DFT results

Calculations on Ir(acac)3* + O* → Ir(CH3C(O)CHC(CH2)O)(acac)2* + OH* on Ir(100) (acac: acetylacetonate) with harmonic transition-state theory on rev-vdW-DF2 (remark: this method missed its lab check on barriers; the barrier may be too low, as DFT didn't follow the whole path) yield a log10 of the forward rate constant in s⁻¹ at 200 °C, per site at unit coverages of 5.0, a log10 of the forward rate constant in s⁻¹ at 300 °C, per site at unit coverages of 6.3, a log10 of the forward rate constant in s⁻¹ at 400 °C, per site at unit coverages of 7.1 and a log10 of the site-normalized backward rate constant in s⁻¹ at unit coverages, 300 °C of -7.2.
With harmonic transition-state theory on RPBE//rev-vdW-DF2, we obtain for the reaction Hf(CH3O)(MeCp)(CH3)* → Hf(CH3O)(CH3)* + (MeCp)* on Hf/N-terminated HfN(100) a log10 of the forward rate constant in s⁻¹ at 200 °C of -4.1, a log10 of the forward rate constant in s⁻¹ at 300 °C of -1.2, a log10 of the forward rate constant in s⁻¹ at 400 °C of 0.8 and a log10 of the site-normalized backward rate constant in s⁻¹ at unit coverages, 300 °C of 4.5.
Calculations on the reaction Al(CH3)2Cl* → Al(CH3)Cl* + CH3* on Al/Rh-terminated RhAl(110) precovered with 5.9 Cl per nm² (cell cross-section 1.01 nm^2) with harmonic transition-state theory on RPBE//rev-vdW-DF2 (remark: the layer rearranges into a higher form than its reference, and a lower one may exist; an adsorbed state may be short-lived; the barrier may be too high, as the path starts above the reactants' lowest state; may be too fast, as any rise to the separated fragments isn't counted; the reactant is unbound in this method, so this means little) yield a log10 of the forward rate constant in s⁻¹ at 200 °C of 10.3, a log10 of the forward rate constant in s⁻¹ at 300 °C of 10.9 and a log10 of the forward rate constant in s⁻¹ at 400 °C of 11.3.
With harmonic transition-state theory on rev-vdW-DF2, we obtain for the reaction SiHCl3* → SiHCl2* + Cl* on Si-terminated tetragonal WSi2(112) precovered with 4.0 N(CH3)2 per nm² (1.24 nm² cell) (remark: this method missed its lab check on clean surfaces' barriers; the barrier may be too low, as DFT didn't follow the whole path) a log10 of the forward rate constant in s⁻¹ at 200 °C of 2.9, a log10 of the forward rate constant in s⁻¹ at 300 °C of 4.7, a log10 of the forward rate constant in s⁻¹ at 400 °C of 6.0, a log10 of the site-normalized backward rate constant in s⁻¹ at unit coverages, 300 °C of -0.1 and a decadic logarithm of the reactive sticking coefficient at 300 °C in the absence of blocking by the layer of -8.4.
With harmonic transition-state theory on rev-vdW-DF2, we obtain for *CH3C(CH)O → *CH3CCH + *O on the Co/Si-terminated CoSi2(110) facet (remark: this method missed its lab check on barriers) a log10 of the forward rate constant in s⁻¹ at 200 °C of 8.0, a log10 of the forward rate constant in s⁻¹ at 300 °C of 8.8, a log10 of the forward rate constant in s⁻¹ at 400 °C of 9.4 and a log10 of the site-normalized backward rate constant in s⁻¹ at unit coverages, 300 °C of -0.7.
With harmonic transition-state theory on rev-vdW-DF2, we obtain for (CH3)2NNH2* → CH3N(CH2)NH2* + H* on Ru(0001) precovered with 1.3 dmbd nm⁻² (1.59 nm² cell, dmbd: 2,3-dimethylbutadiene) (remark: this method missed its lab check on clean surfaces' barriers; may be too fast, as any rise to the separated fragments isn't counted) a log10 of the forward rate constant in s⁻¹ at 200 °C of 7.5, a log10 of the forward rate constant in s⁻¹ at 300 °C of 8.4 and a log10 of the forward rate constant in s⁻¹ at 400 °C of 9.0.
With harmonic transition-state theory on RPBE//rev-vdW-DF2, we obtain for the formation of CoCl* and Cl* from CoCl2* on the Co/Si-terminated CoSi(100) slab with H preadsorbed at an areal density of 15.4 nm⁻² (cell cross-section 1.17 nm^2) (remark: the barrier may be too high, as the path starts above the reactants' lowest state) a log10 of the forward rate constant in s⁻¹ at 200 °C of 6.4, a log10 of the forward rate constant in s⁻¹ at 300 °C of 7.6, a log10 of the forward rate constant in s⁻¹ at 400 °C of 8.4 and a decadic logarithm of the reactive sticking coefficient at 300 °C in the absence of blocking by the layer of 0.0.
Calculations on the bond-breaking step CH3CH(CH3)OH* → CH3CH(CH2)OH* + hydrogen adatom on molybdenum (110) with a preadsorbed CH2CHCH2 density of 2.7 nm⁻² (cell cross-section 1.12 nm^2) with harmonic transition-state theory on rev-vdW-DF2 (remark: this method missed its lab check on clean surfaces' barriers; may be too fast, as any rise to the separated fragments isn't counted) yield a log10 of the forward rate constant in s⁻¹ at 200 °C of 3.1, a log10 of the forward rate constant in s⁻¹ at 300 °C of 4.7 and a log10 of the forward rate constant in s⁻¹ at 400 °C of 5.8.
With harmonic transition-state theory on rev-vdW-DF2, we obtain for the surface reaction SiHCl3* → SiHCl2* + Cl* on silicon-terminated C54-TiSi2(111) precovered with 10.3 chlorine atoms/nm² (cell cross-section 1.36 nm^2) (remark: this method missed its lab check on clean surfaces' barriers; the surface itself rearranges; the layer rearranges into a lower form than its reference; the layer has a lower arrangement that the search missed; counts from the reactant's rearranged layer; the top may be too high, as its layer is in a higher form than the reactant's; may include a further rebuilding of the surface) a log10 of the forward rate constant in s⁻¹ at 200 °C of -12.7, a log10 of the forward rate constant in s⁻¹ at 300 °C of -8.5 and a log10 of the forward rate constant in s⁻¹ at 400 °C of -5.6.
Calculations on the reaction NiCp(NO)* → Ni(cyclo[CCHCHCHCH])(NO)* + H* on Si-terminated NiSi2(111) precovered with 7.8 Cl per nm² (cell cross-section 1.15 nm^2) with harmonic transition-state theory on RPBE//rev-vdW-DF2 (remark: an adsorbed state may be short-lived; the surface itself rearranges; the layer rearranges into a higher form than its reference, and a lower one may exist; may be too fast, as any rise to the separated fragments isn't counted; the reactant is unbound in this method, so this means little) yield a log10 of the forward rate constant in s⁻¹ at 200 °C of -26.3, a log10 of the forward rate constant in s⁻¹ at 300 °C of -19.7 and a log10 of the forward rate constant in s⁻¹ at 400 °C of -15.0.
With harmonic transition-state theory on optB88-vdW//rev-vdW-DF2, we obtain for *Al(C2H5)3F → *Al(C2H5)3 + *F on the Al/Ru-terminated RuAl(110) facet (remark: the same calculation in rev-vdW-DF2 missed its lab check on barriers; a bond is so stretched that an adsorbate may be little more than its pieces) a log10 of the forward rate constant in s⁻¹ at 200 °C of 9.9, a log10 of the forward rate constant in s⁻¹ at 300 °C of 10.4 and a log10 of the forward rate constant in s⁻¹ at 400 °C of 10.8.
With harmonic transition-state theory on RPBE//rev-vdW-DF2, we obtain for the reaction Ni(PF3)* → Ni* + PF3* on Al-terminated NiAl(100) (remark: only an estimate, as no saddle converged) a log10 of the forward rate constant in s⁻¹ at 200 °C of 0.8, a log10 of the forward rate constant in s⁻¹ at 300 °C of 2.9, a log10 of the forward rate constant in s⁻¹ at 400 °C of 4.4 and a log10 of the site-normalized backward rate constant in s⁻¹ at unit coverages, 300 °C of -0.5.
With harmonic transition-state theory on r²SCAN+rVV10//rev-vdW-DF2, we obtain for the reaction ZrCp2Cl2* → ZrCpCl2* + (Cp)* on Al-terminated D023-ZrAl3(110) (remark: the same calculation in rev-vdW-DF2 missed its lab check on barriers; DFT didn't follow the whole path) a log10 of the forward rate constant in s⁻¹ at 200 °C of 0.3, a log10 of the forward rate constant in s⁻¹ at 300 °C of 2.6, a log10 of the forward rate constant in s⁻¹ at 400 °C of 4.3, a log10 of the site-normalized backward rate constant in s⁻¹ at unit coverages, 300 °C of -3.0 and a log10 of the reactive sticking probability at 300 °C of -6.1.
Calculations on the reaction CH2CC* → CH2* + C2* on Si/Ti-terminated Ti5Si3(0001) with harmonic transition-state theory on rev-vdW-DF2 (remark: this method missed its lab check on barriers; the program warned about an electronic state) yield a log10 of the forward rate constant in s⁻¹ at 200 °C of 2.4, a log10 of the forward rate constant in s⁻¹ at 300 °C of 4.2 and a log10 of the forward rate constant in s⁻¹ at 400 °C of 5.5.
With harmonic transition-state theory on rev-vdW-DF2, we obtain for H2* → 2 H* on aluminum-terminated Al3Ta(110) precovered with 17.2 aluminum atoms per square nanometre (cell cross-section 1.4 nm^2) (remark: this method missed its lab check on clean surfaces' barriers; a stray imaginary mode, so a lower structure may lie near) a log10 of the forward rate constant in s⁻¹ at 200 °C of -1.2, a log10 of the forward rate constant in s⁻¹ at 300 °C of 0.7 and a log10 of the forward rate constant in s⁻¹ at 400 °C of 2.0.
With harmonic transition-state theory on rev-vdW-DF2, we obtain for the reaction AlH(Me-amd)* → Al(Me-amd)* + H* on Al/Cu-terminated η2-CuAl(001) (axes b < c < a) (Me-amd: N,N'-dimethylacetamidinate) (remark: this method missed its lab check on barriers; the barrier may be too low, as DFT didn't follow the whole path) a log10 of the forward rate constant in s⁻¹ at 200 °C of 0.6, a log10 of the forward rate constant in s⁻¹ at 300 °C of 3.2, a log10 of the forward rate constant in s⁻¹ at 400 °C of 5.0 and a log10 of the site-normalized backward rate constant in s⁻¹ at unit coverages, 300 °C of 8.9.
With harmonic transition-state theory on RPBE//rev-vdW-DF2, we obtain for Cl loss from adsorbed SiCl4 to give SiCl3* and Cl* on the Ni/Si termination of NiSi(111) after preadsorption of 1.7 CH2CHCH2/nm² (cell cross-section 1.16 nm^2) (remark: DFT didn't follow the whole path; may be too fast, as any rise to the separated fragments isn't counted; the reactant is unbound in this method, so this means little) a log10 of the forward rate constant in s⁻¹ at 200 °C of 3.5, a log10 of the forward rate constant in s⁻¹ at 300 °C of 5.0 and a log10 of the forward rate constant in s⁻¹ at 400 °C of 6.1.
With harmonic transition-state theory on r²SCAN+rVV10//rev-vdW-DF2, we obtain for Ta(CH3OH)(CH3O)(NH2)* → Ta(CH3O)(NH2)* + CH3OH* on the N-terminated ε-TaN(10-11) surface (remark: the same calculation in rev-vdW-DF2 missed its lab check on barriers) a log10 of the forward rate constant in s⁻¹ at 200 °C of 6.4, a log10 of the forward rate constant in s⁻¹ at 300 °C of 7.8, a log10 of the forward rate constant in s⁻¹ at 400 °C of 8.8 and a log10 of the site-normalized backward rate constant in s⁻¹ at unit coverages, 300 °C of 3.8.
With harmonic transition-state theory on RPBE//rev-vdW-DF2, we obtain for the step CH2NH* → CH2* + NH* on the θ phase of CuAl2, (101) facet, Al/Cu-terminated a log10 of the forward rate constant in s⁻¹ at 200 °C of -0.1, a log10 of the forward rate constant in s⁻¹ at 300 °C of 2.3, a log10 of the forward rate constant in s⁻¹ at 400 °C of 4.0, a log10 of the site-normalized backward rate constant in s⁻¹ at unit coverages, 300 °C of -1.7 and a log10 of the reactive sticking probability at 300 °C of -7.7.
With harmonic transition-state theory on optB88-vdW//rev-vdW-DF2, we obtain for the reaction Rh(acac)(CO)2* → Rh(acac)(CO)* + CO* on Rh(111) precovered with 15.9 Zn per nm² (1.57 nm² cell, acac: acetylacetonate) (remark: the same calculation in rev-vdW-DF2 missed its lab check on clean surfaces' barriers; may be too fast, as any rise to the separated fragments isn't counted) a log10 of the forward rate constant in s⁻¹ at 200 °C of 4.8, a log10 of the forward rate constant in s⁻¹ at 300 °C of 6.3, a log10 of the forward rate constant in s⁻¹ at 400 °C of 7.3 and a log10 of the reactive sticking probability at 300 °C of -2.3.
With harmonic transition-state theory on optB88-vdW//rev-vdW-DF2, we obtain for the reaction Ni(tmeda)Cl2* + Al* → Ni(tmeda)Cl* + AlCl* on Al-terminated Ni2Al3(10-11) (tmeda: tetramethylethylenediamine) (remark: the same calculation in rev-vdW-DF2 missed its lab check on barriers; the barrier may be too low, as DFT didn't follow the whole path) a log10 of the forward rate constant in s⁻¹ at 200 °C, per site at unit coverages of 7.3, a log10 of the forward rate constant in s⁻¹ at 300 °C, per site at unit coverages of 8.3, a log10 of the forward rate constant in s⁻¹ at 400 °C, per site at unit coverages of 8.9 and a log10 of the site-normalized backward rate constant in s⁻¹ at unit coverages, 300 °C of 5.4.
Calculations on the reaction Mo((CH3)3CN)2(N(CH3)2)2* → Mo((CH3)3CN)(N(CH3)2)2* + (CH3)3CN* on Si-terminated tetragonal MoSi2(112) precovered with 4.8 CH3 per nm² (cell cross-section 1.65 nm^2) with harmonic transition-state theory on optB88-vdW//rev-vdW-DF2 (remark: the same calculation in rev-vdW-DF2 missed its lab check on clean surfaces' barriers; the surface itself rearranges; the layer rearranges into a higher form than its reference, and a lower one may exist; getting through the layer probably has a higher barrier; no saddle, and the path may rise further; may be too fast, as any rise to the separated fragments isn't counted) yield a log10 of the forward rate constant in s⁻¹ at 200 °C of -29.7, a log10 of the forward rate constant in s⁻¹ at 300 °C of -23.5, a log10 of the forward rate constant in s⁻¹ at 400 °C of -19.2 and a decadic logarithm of the reactive sticking coefficient at 300 °C in the absence of blocking by the layer of -35.2.
Calculations on the reaction ScCp2Cl* → Sc(cyclo[CCHCHCHCH])CpCl* + H* on Al/Sc-terminated Al3Sc(111) precovered with 10.3 H per nm² (cell cross-section 2.03 nm^2) with harmonic transition-state theory on r²SCAN+rVV10//rev-vdW-DF2 (remark: the same calculation in rev-vdW-DF2 missed its lab check on clean surfaces' barriers; may be too fast, as any rise to the separated fragments isn't counted) yield a log10 of the forward rate constant in s⁻¹ at 200 °C of 0.5, a log10 of the forward rate constant in s⁻¹ at 300 °C of 2.6 and a log10 of the forward rate constant in s⁻¹ at 400 °C of 4.0.
Calculations on the reaction Si3H8* → SiH3SiH2SiH2* + H* on Si-terminated IrSi(011) (axes b < a < c) precovered with 5.1 F per nm² (1.57 nm² cell) with harmonic transition-state theory on r²SCAN+rVV10//rev-vdW-DF2 (remark: the same calculation in rev-vdW-DF2 missed its lab check on clean surfaces' barriers; an adsorbed state may be short-lived; it may split as it lands) yield a log10 of the forward rate constant in s⁻¹ at 200 °C of 11.0, a log10 of the forward rate constant in s⁻¹ at 300 °C of 11.3 and a log10 of the forward rate constant in s⁻¹ at 400 °C of 11.5.
With harmonic transition-state theory on r²SCAN+rVV10//rev-vdW-DF2, we obtain for CHCCHCHCHC(ads) → CHCCH(ads) + CHCHC(ads) on mixed-terminated (N/Ti) TiN(100) (remark: the same calculation in rev-vdW-DF2 missed its lab check on barriers) a log10 of the forward rate constant in s⁻¹ at 200 °C of -1.7, a log10 of the forward rate constant in s⁻¹ at 300 °C of 1.0, a log10 of the forward rate constant in s⁻¹ at 400 °C of 2.8 and a log10 of the site-normalized backward rate constant in s⁻¹ at unit coverages, 300 °C of 7.5.
With harmonic transition-state theory on rev-vdW-DF2, we obtain for the reaction Si2H6* → SiH3SiH2* + H* on Si-terminated NbSi2(10-12) precovered with 5.2 I per nm² (1.53 nm² cell) (remark: this method missed its lab check on clean surfaces' barriers; the surface itself rearranges; an adsorbed state may be short-lived; the layer rearranges into a higher form than its reference, and a lower one may exist; no saddle, as the path falls straight to the products) a log10 of the forward rate constant in s⁻¹ at 200 °C of 11.6, a log10 of the forward rate constant in s⁻¹ at 300 °C of 11.4 and a log10 of the forward rate constant in s⁻¹ at 400 °C of 11.2.
Calculations on the reaction TiBr* → Ti* + Br* on Al-terminated Al3Ti(110) precovered with 5.7 Al(CH3) per nm² (1.4 nm² cell) with harmonic transition-state theory on optB88-vdW//rev-vdW-DF2 (remark: the same calculation in rev-vdW-DF2 missed its lab check on clean surfaces' barriers; the layer rearranges into a lower form than its reference; the layer has a lower arrangement that the search missed; the barrier may be too high, as the path starts above the reactants' lowest state; the saddle has no imaginary mode on a rigid slab; counts from the reactant's rearranged layer; the top may be too high, as its layer is in a higher form than the reactant's; the search may have missed a lower arrangement of the layer) yield a log10 of the forward rate constant in s⁻¹ at 200 °C of -2.6, a log10 of the forward rate constant in s⁻¹ at 300 °C of 0.0 and a log10 of the forward rate constant in s⁻¹ at 400 °C of 1.9.
Calculations on the reaction Si3H8* → SiH3SiHSiH3* + H* on Ru/Si-terminated CsCl-type RuSi(110) precovered with 14.4 Si per nm² (0.97 nm² cell) with harmonic transition-state theory on optB88-vdW//rev-vdW-DF2 (remark: the same calculation in rev-vdW-DF2 missed its lab check on clean surfaces' barriers; the surface itself rearranges) yield a log10 of the forward rate constant in s⁻¹ at 200 °C of 5.8, a log10 of the forward rate constant in s⁻¹ at 300 °C of 6.9, a log10 of the forward rate constant in s⁻¹ at 400 °C of 7.6, a log10 of the site-normalized backward rate constant in s⁻¹ at unit coverages, 300 °C of 1.5 and a log10 of the reactive sticking probability at 300 °C of -4.5.
Calculations on the reaction Ti(CH3)Cl3* + Al* → Ti(CH3)Cl2* + AlCl* on Al-terminated γ-TiAl(110) precovered with 17.5 Al per nm² (cell cross-section 1.37 nm^2) with harmonic transition-state theory on r²SCAN+rVV10//rev-vdW-DF2 (remark: the same calculation in rev-vdW-DF2 missed its lab check on clean surfaces' barriers; the energy of spin polarization is rev-vdW-DF2's; only an estimate, as no saddle converged; the slab's lower magnetic state isn't used; may be too fast, as any rise to the separated fragments isn't counted) yield a log10 of the forward rate constant in s⁻¹ at 200 °C, per site at unit coverages of 13.0, a log10 of the forward rate constant in s⁻¹ at 300 °C, per site at unit coverages of 13.1 and a log10 of the forward rate constant in s⁻¹ at 400 °C, per site at unit coverages of 13.1.
With harmonic transition-state theory on r²SCAN+rVV10//rev-vdW-DF2, we obtain for the reaction Mo(NH)F* + H* → Mo(NH)* + HF* on Mo/N-terminated β-Mo2N(001) (remark: the same calculation in rev-vdW-DF2 missed its lab check on barriers) a log10 of the forward rate constant in s⁻¹ at 200 °C, per site at unit coverages of -17.0, a log10 of the forward rate constant in s⁻¹ at 300 °C, per site at unit coverages of -11.6 and a log10 of the forward rate constant in s⁻¹ at 400 °C, per site at unit coverages of -7.8.
With harmonic transition-state theory on optB88-vdW//rev-vdW-DF2, we obtain for the reaction Ni(CH2CHCH2)(Cp)* → Ni(CH2CHCH2)* + (Cp)* on Ni-terminated δ-Ni2Si(100) (axes b < a < c) (remark: the same calculation in rev-vdW-DF2 missed its lab check on barriers; an adsorbate's ring lies on the surface, and has nearly left its metal; the saddle has no imaginary mode on a rigid slab) a log10 of the forward rate constant in s⁻¹ at 200 °C of 10.8, a log10 of the forward rate constant in s⁻¹ at 300 °C of 11.2 and a log10 of the forward rate constant in s⁻¹ at 400 °C of 11.6.
Calculations on the elementary step NO* → N* + O* over the Si-terminated (210) surface of HfSi (cell axes b < c < a) with harmonic transition-state theory on rev-vdW-DF2 (remark: this method missed its lab check on barriers) yield a log10 of the forward rate constant in s⁻¹ at 200 °C of 8.2, a log10 of the forward rate constant in s⁻¹ at 300 °C of 9.1, a log10 of the forward rate constant in s⁻¹ at 400 °C of 9.8 and a log10 of the site-normalized backward rate constant in s⁻¹ at unit coverages, 300 °C of -18.2.